First-principles data

r2SCAN meta-GGA run on a-InGaZnO4 (low density, 5.53 g/cc), O atom (bonded to 2 Ga and 1 Zn; 2.58 Å from the defect) at interstitial H (charge -1; as H on metal; nearest metals Zn at 1.7 Å, Zn at 1.9 Å, Zn at 2.1 Å, Ga at 2.7 Å and Zn at 2.7 Å) (remark: not checked against measurements; a learned potential made the glass; usually not the lowest form at this charge; without the cell's charged background, about 0.2 eV higher per unit of positive charge; with the core hole its sign may differ) finished: initial-state O 1s binding-energy shift (relative to its element's mean in the defect-free film) = -0.41 eV, initial-state O 1s binding-energy shift (relative to the same atom without the defect) = -0.41 eV
r2SCAN+rVV10 run on hydroxylated α-cristobalite SiO2(101) (single silanols, 4.9 OH/nm²), reaction O-H* + Si2Cl6 → O-SiCl3* + SiHCl3 (first ligand exchange; SiCl3 = trichlorosilyl), 1.63 nm² cell finished: length of the new Si-O bond in the product = 1.59 Å